We ran r²SCAN-D4/SMD//B3LYP-D4 on the aqueous oxidation of the Ge-Si bond of GeH2(OH)-SiH3 (a cluster model of SiGe) by ClO⁻ (3 further explicit waters, etchant at 1 mol/L, multistep oxidation) (remark: this method missed its lab check; the change with temperature is unreliable; only the oxidant's O transfer was searched, and its Cl transfer may be much faster; ωB97M-V's barriers for Ge and SiGe are far above those from measured etch rates) and found that its lg(k/s⁻¹) per bond from Eyring theory at 80 °C and c(etchant) = 1 mol/L is 4.8. When a surface Ti atom (bonded to 8 Si, and to 5 C of the adsorbate; 0.4 Å above the adsorbate-free surface's top heavy atom) beside intact adsorbed HfCp(NMe2)3 on bare C54-phase TiSi2(001) (0.64 nm⁻² coverage) is calculated with RPBE ΔSCF on r²SCAN+rVV10 geometries (remark: its lab check passed, but had no case like this; the thin slab distorts; the surface is metastable, as it has a lower form; partly dissociated, with a bond stretched by over 18%; at best metastable, as a reacted form is lower), the XPS chemical shift of Ti 2p3/2 from the substrate component is 0.85 eV. When B in-diffusion at Ir(211) (stepped surface) (1.4 B atoms per nm², from the lowest-energy adsorption site to the lowest-energy subsurface site at depth ≤ 2.15 Å) is calculated with RPBE on rescaled rev-vdW-DF2 geometries (remark: not checked against measurements; the saddle leads to a state with a displaced host atom), the overall electronic energy barrier (w/o ZPVE) is 1.63 eV. We ran r2SCAN meta-GGA on a nearest-neighbor Ga(Si)–V(Si) pair in 4H-SiC (at the h site of Si and the k site of Si, spin moment 3 μB in charge state -2 and 2 μB in charge state -3) (remark: the spin is unsure; the pair isn't bound at some charges; such values missed their lab check) and found that its E_rel (q = -2, from the q = -3 geometry) is 0.29 eV, its Huang-Rhys parameter for charge state -2, from the relaxed geometry of charge state -3 is 4.0, its effective phonon energy ħΩ in charge state -2, along the -2/-3 configuration coordinate is 63 meV, its E_rel (q = -3, from the q = -2 geometry) is 0.28 eV, its Huang-Rhys parameter for charge state -3, from the relaxed geometry of charge state -2 is 3.7 and its effective phonon energy ħΩ in charge state -3, along the -2/-3 configuration coordinate is 66 meV. We ran HSE06 ΔSCF on r²SCAN geometries on the metal atom (of those within 4 Å) whose 1s level changes most at an O vacancy (charge +2) in InGaZnO4 (amorphous) (remark: not checked against measurements; a learned potential made the glass; without the cell's charged background, about 0.2 eV higher per unit of positive charge; some sites include a lasting rearrangement of the glass) and found that its average Zn 2p binding energy shift of the 23 Zn atoms coordinated by 4 O, with respect to the Zn average in the defect-free film is 0.38 eV. When a Ga atom (bonded to 4 O; 3.98 Å from the defect) at an O vacancy holding one H (charge +1; as H on metal; the missing O was bonded to 4 In; nearest metals In at 2.0 Å, In at 2.2 Å, In at 2.4 Å, In at 2.6 Å and In at 3.3 Å) in amorphous In-Ga mixed oxide with a molar In-to-Ga ratio of 3:1 is calculated with HSE06 on r²SCAN geometries (remark: such values missed their lab check; a learned potential made the glass; the sign means little, as η is near 1), the NQCC C_Q for Ga-71 is -12.2 MHz. When a T-phase (P4mm) BaTiO3 (001) layer between two grounded Pt (001) contacts (17 cation layers with BaO termination, fcc Pt coherently strained to the film in-plane, ideal abrupt interfaces, single domain, full Pb substitution of the outermost cation plane at the top interface, polarization directed toward the bottom interface) is calculated with LDA on r²SCAN+rVV10 geometries (remark: not checked against measurements), the out-of-plane E-field in the film (negative if depolarizing) is 0.7 MV/cm. We ran RPBE//r²SCAN+rVV10 on the etch step (*As)(*AsCl)(*Cl)2InCl → the surface without it + InCl3(g) (InCl3 leaving; once the site has reacted with 3 Cl2) on clean InAs(110) slab (cell area 1.57 nm²) (remark: not checked against measurements; the saddle covers only part of the step) and found that its activation barrier is 0.25 eV and its overall energy barrier, desorption included (largest energy rise from any state to any later state) is 0.32 eV. We ran PBEsol on r²SCAN geometries on Re on Ti's site in amorphous Ti42Si8N50 (mean over sites) (remark: not checked against measurements; a learned potential made the glass; the electronic state varies in some hops; sites were chosen for an easy hop of the host's atom) and found that its jump barrier into an adjacent titanium vacancy is 1.62 eV. When the gas-phase oxidative addition Ir(EtCp)(CO) + CH3CH2I → Ir(C2H5)(EtCp)I(CO) is calculated with PW6B95-D3(BJ)//ωB97X-D3(BJ) (remark: the same calculation in ωB97M-V missed its lab check on activation energies; strong spin-orbit coupling is left out; backside and radical paths weren't searched), the ΔH‡(298 K) relative to separated reactants on the singlet surface is -43.2 kJ mol⁻¹. When the surface reaction cyclo[CH(CH3)CH2CH2CH2CH2](ads) → cyclo[C(CH3)CH2CH2CH2CH2](ads) + H(ads) on ScSi(010) with Sc/Si termination (cell with c < a < b) is calculated with harmonic transition-state theory on optB88-vdW//rev-vdW-DF2 (remark: the same calculation in rev-vdW-DF2 missed its lab check on barriers), the log10 k_fwd (s⁻¹) at 200 °C is 2.7, the log10 k_fwd (s⁻¹) at 300 °C is 4.4, the log10 k_fwd (s⁻¹) at 400 °C is 5.6, the log10 of the reverse rate constant in s⁻¹ at 300 °C, per site at unit coverages is 3.4 and the log10 of the reaction probability per gas-surface collision at 300 °C is -6.7. We ran rev-vdW-DF2 on substitutional H at the Mo site 1.5 Å below the Si-terminated Mo3Si(110) surface (H off-centre in the vacancy, vacancy formation energy included) (remark: this method missed its lab check on pure metals) and found that its defect formation energy of substitutional H at Mo site, referenced to gaseous ½ H2 and elemental solid Mo is 1.88 eV and its energy of segregation from the corresponding site 4.1 Å deep to this site (negative if favorable) is -0.20 eV. When a nearest-neighbor B(Si)–Li(i) pair in α-quartz SiO2 (charge +1, spin 1/2, about C1 symmetry, nucleus: O with 2 Si at 1.60 to 1.62 Å, 2.61 Å from the atom with the most spin) is calculated with HSE06 hybrid DFT, the p-orbital spin population in the atom's PAW sphere is 0.016 electrons. We ran DFT (PBEsol) on GaSb [F-43m] (compression ∥ [110], all other σij = 0) and found that its true compressive stress at 12% compression is 11.5 GPa, its true compressive stress at 13% compression is 12.1 GPa, its true compressive stress at 14% compression is 12.3 GPa, its true compressive stress at 14.5% compression is 12.3 GPa, its true compressive stress at 15% compression is 11.8 GPa and its true compressive stress at 16% compression is 11.1 GPa. When the etch step (*N)2(*NH)SiBr + HF(g) → (*N)2(*NH)SiF + HBr(g) (HF replacing Br) on β-Si3N4(0001) with NH2 and NH coverages of 6.0 and 6.0 nm⁻² (in-plane cell area of 1.50 nm²) is calculated with transition-state theory on HSE06-D3(BJ)//r²SCAN+rVV10 (remark: r2SCAN+rVV10 missed its lab check on barriers), the decadic logarithm of the barrier-crossing rate constant in s⁻¹ from the adsorbed state at 25 °C is -15.0, the decadic logarithm of the barrier-crossing rate constant in s⁻¹ from the adsorbed state at 250 °C is -2.7 and the decadic logarithm of the barrier-crossing rate constant in s⁻¹ from the adsorbed state at 600 °C is 3.8. We ran r2SCAN meta-GGA on Sc diffusion along the (10-11)[1-210] symmetric tilt grain boundary in hcp Ru (remark: this method missed its lab check) and found that its total activation energy for diffusion along [1-210] is 3.62 eV, its total activation energy for diffusion along [10-1-2] is 4.47 eV, its activation energy difference relative to bulk diffusion, along the easiest direction is -1.19 eV and its difference between grain-boundary and bulk activation energies plus segregation energy (lowest-barrier direction) is -1.66 eV.